Calculated properties

Calculations on tetragonal AgCoP (P4/nmm) with PET-OMat-S (machine-learned potential) yield a cell volume per atom of 14.1 A^3/atom.
With PBEsol, we obtain for tetragonal AlHfZn (I4mm) (remark: without LO-TO splitting) a maximum zone-center phonon frequency (no LO-TO splitting) of 272 1/cm.
Calculations on 2H delafossite cuprous aluminate ((11-20) plane strained biaxially by -2%) with r2SCAN yield a strain component in the direction normal to (11-20) of 1.172 %.
With GFN1-xTB (tight binding), we obtain for Ga2Al2AsP2Sb (Cmm2) an incompressibility of 67 GPa.
With r2SCAN, we obtain for CaMg2Ga4 (I4/mmm) a cell volume per atom of 20.0 A^3/atom.
With EAM (force field), we obtain for tetragonal MoFe3 (I4/mmm) (remark: doubtful: it relaxed to a cell whose proportions differ from the given one's by over 8%) a minimum optical phonon frequency ω_min at the Γ point (imaginary modes negative) of 125.8 1/cm.
With PET-OMat-S (machine-learned potential), we obtain for monoclinic Al6C3TeS2 (C2) an incompressibility of 99 GPa.
Calculations on rhombohedral Sr3VAsO8 (R3m) with rev-vdW-DF2 yield an E_f of -2.77 eV per atom.